crystal	system	method	remark	result
aqueous ligand exchange [Mn(H2O)6]²⁺ + Cl⁻ → [MnCl(H2O)5]⁺ + H2O	-	PBE0-D3(BJ)/SMD//B3LYP-D4 with 12 explicit outer waters	the same calculation in ωB97M-V/SMD missed its lab check; the method's mean absolute error on like measurements is 2.2 log units	log stability constant (log₁₀ K) at 25 °C -0.3
aqueous-phase ligand substitution step [Fe(NH3)4(H2O)2]²⁺ + NH3 ⇄ [Fe(NH3)5(H2O)]²⁺ + H2O	-	r2SCAN-D4/SMD//B3LYP-D4 with 12 explicit outer waters	the same calculation in ωB97M-V/SMD missed its lab check; the method's mean absolute error on like measurements is 1.9 log units; a species may have a lower form	log stability constant (log₁₀ K) at 25 °C -0.3
aqueous equilibrium [Ce(H2O)9]⁴⁺ + C2O4²⁻ ⇌ [Ce(C2O4)(H2O)6]²⁺ + 3 H2O	ligand, in any protonation state: oxalate	ωB97M-V/C-PCM//B3LYP-D4 with no outer waters	the same calculation in ωB97M-V/SMD missed its lab check	log stability constant (log₁₀ K) at 25 °C 41.7
reaction [Fe(H2O)6]³⁺ + C2F3O2⁻ ⇌ [Fe(C2F3O2)(H2O)5]²⁺ + H2O in aqueous solution	ligand, in any protonation state: trifluoroacetate	r2SCAN-D4/SMD//B3LYP-D4 with no outer waters	the same calculation in ωB97M-V/SMD missed its lab check; the method's mean absolute error on like measurements is 8.8 log units	log stability constant (log₁₀ K) at 25 °C 8.5
aqueous 1:1 reaction of [Ru(H2O)6]³⁺ with the S2O3²⁻ anion yielding [Ru(S2O3)(H2O)5]⁺ plus H2O	ligand, in any protonation state: thiosulfate	ωB97M-V/SMD//B3LYP-D4 with no outer waters	this method missed its lab check; the method's mean absolute error on like measurements is 8.1 log units	log stability constant (log₁₀ K) at 25 °C 27.6; standard molar Gibbs energy of reaction at 25 °C -157.3 kJ/mol
complexation reaction [In(C2H7NO)(H2O)4]³⁺ + C2H7NO = [In(C2H7NO)2(H2O)2]³⁺ + 2 H2O in water	ligand, in any protonation state: ethanolamine	PBE0-D3(BJ)/SMD//B3LYP-D4 with 12 explicit outer waters	the same calculation in ωB97M-V/SMD missed its lab check; the method's mean absolute error on like measurements is 2.2 log units; a structure keeps a stray imaginary mode	log stability constant (log₁₀ K) at 25 °C 3.9
aqueous equilibrium [TiF6]²⁻ + F⁻ ⇌ [TiF7]³⁻	-	LC-ωPBE-D3(BJ)/SMD//B3LYP-D4 with no outer waters	the same calculation in ωB97M-V/SMD missed its lab check; the method's mean absolute error on like measurements is 8.8 log units	log stability constant (log₁₀ K) at 25 °C -19.7
aqueous complexation of [Al(H2O)6]³⁺ with the dianion C4H2O4²⁻ yielding [Al(C4H2O4)(H2O)4]⁺ plus 2 H2O	ligand, in any protonation state: maleate	r2SCAN-D4/SMD//B3LYP-D4 with 12 explicit outer waters	the same calculation in ωB97M-V/SMD missed its lab check; the method's mean absolute error on like measurements is 1.9 log units	log stability constant (log₁₀ K) at 25 °C 6.6
aqueous-phase ligand substitution step [Hg(H2O)6]²⁺ + C3H4N2 ⇄ [Hg(C3H4N2)(H2O)5]²⁺ + H2O	ligand, in any protonation state: imidazole	r2SCAN-D4/SMD//B3LYP-D4 with no outer waters	the same calculation in ωB97M-V/SMD missed its lab check; the method's mean absolute error on like measurements is 8.8 log units	log stability constant (log₁₀ K) at 25 °C 7.9
aqueous 1:1 reaction of [Y(H2O)8]³⁺ with the SO4²⁻ anion yielding [Y(SO4)(H2O)7]⁺ plus H2O	ligand, in any protonation state: sulfate	r2SCAN-D4/SMD//B3LYP-D4 with no outer waters	the same calculation in ωB97M-V/SMD missed its lab check; the method's mean absolute error on like measurements is 8.8 log units	log stability constant (log₁₀ K) at 25 °C 12.9
aqueous complex formation ([Ba(H2O)9]^2+ + C3H2O4^2- = [Ba(C3H2O4)(H2O)6] + 3 H2O)	ligand, in any protonation state: malonate	ωB97M-V/C-PCM//B3LYP-D4 with no outer waters	the same calculation in ωB97M-V/SMD missed its lab check	log stability constant (log₁₀ K) at 25 °C 11.0
aqueous equilibrium [Cd(HO2)(H2O)5]⁺ + HO2⁻ ⇌ [Cd(HO2)2(H2O)5]	ligand, in any protonation state: peroxide	r2SCAN-D4/SMD//B3LYP-D4 with 12 explicit outer waters	the same calculation in ωB97M-V/SMD missed its lab check; the method's mean absolute error on like measurements is 1.9 log units	log stability constant (log₁₀ K) at 25 °C 1.0